* amorphous In-Ga-Zn oxide (In:Ga:Zn = 5:1:6), O atom (bonded to 1 In and 3 Zn; 3.08 Å from the defect) at an O vacancy with one H 3.7 Å away (charge -1; as H on metal; the missing O was bonded to 2 In and 2 Zn; the metals nearest to the vacant site are Zn at 1.8 Å, In at 2.0 Å, Zn at 2.3 Å, In at 2.7 Å and In at 3.4 Å): HSE06 on r²SCAN geometries (remark: such values missed their lab check; a learned potential made the glass; it may ionize in a larger cell; metals trap two of the electrons, and in HSE06 such forms are almost never as stable as charge +1) C_Q(¹⁷O) -1.62 MHz
* a-In-Ga-O (cation ratio In:Ga = 1:1), O atom (bonded to 3 In and 1 Ga; to 3 In without the defect; 2.19 Å from the defect) at an O vacancy holding two H (charge 0; as two H on metals; the missing O was bonded to 2 In and 1 Ga; nearest metals Ga at 1.7 Å, In at 2.2 Å, In at 2.2 Å, In at 3.6 Å and Ga at 3.7 Å): LAK on r²SCAN geometries (remark: such values missed their lab check; a learned potential made the glass) C_Q(¹⁷O) 1.65 MHz
* a-Ga-Zn-O (cation ratio Ga:Zn = 1:1), O atom (bonded to 2 Ga and 1 Zn; 3.81 Å from the defect) at an O vacancy holding two H (charge +2; as one H on metal and a hydroxyl; the missing O was bonded to 1 Ga and 2 Zn; nearest metals Ga at 1.7 Å, Zn at 2.1 Å, Zn at 2.1 Å, Zn at 2.9 Å and Zn at 3.8 Å): HSE06 on r²SCAN geometries (remark: such values missed their lab check; a learned potential made the glass) C_Q(¹⁷O) 5.22 MHz
* a-In-Ga-O (cation ratio In:Ga = 1:2), O atom (bonded to 1 In and 2 Ga; 3.77 Å from the defect) at interstitial H (charge +1; as a hydroxyl; nearest metals Ga at 2.3 Å, Ga at 2.7 Å, In at 2.7 Å, Ga at 2.8 Å and Ga at 2.9 Å): LAK on r²SCAN geometries (remark: such values missed their lab check; a learned potential made the glass; includes a lasting rearrangement of the glass) C_Q(¹⁷O) 5.68 MHz